When YAlO3 [Pnma] is calculated with r2SCAN, the hole mass (harmonic mean over directions) is 1.048 m_e.